{"formula": "MgSr₂F₆", "sg": "P2₁/c", "xc": "DFT (r2SCAN)", "single-crystal elastic constant C46 [GPa]": 2.8}
{"formula": "WEr₂O₆", "sg": "P2/c", "xc": "DFT (r2SCAN)", "single-crystal elastic constant C46 [GPa]": -4.3}
{"formula": "Bi₃Ca₈Sb₃", "sg": "C2", "xc": "r²SCAN+rVV10", "single-crystal elastic constant C11 [GPa]": 66.2, "single-crystal elastic constant C12 [GPa]": 21.9, "single-crystal elastic constant C13 [GPa]": 34.5, "single-crystal elastic constant C22 [GPa]": 79.5, "single-crystal elastic constant C23 [GPa]": 22.5, "single-crystal elastic constant C33 [GPa]": 63.3}
{"formula": "Fe3Co3Ge2", "sg": "Pmmm", "xc": "DFT (r2SCAN)", "single-crystal elastic constant C44 [GPa]": 127, "single-crystal elastic constant C55 [GPa]": 137, "single-crystal elastic constant C66 [GPa]": 68.3}